First-principles data

[r²SCAN+rVV10] Ge2O6Ti in C222: E_f = -2.21 eV atom⁻¹
[LDA] Ag2CuIn in P3m1 (remark: doubtful: it includes the strain energy of another functional's geometry): E_f = 0.16 eV atom⁻¹